First-principles data

At the HSE06+D3 level, SbSeCl (R-3m) shows a calculated bandgap energy of 1.40 eV.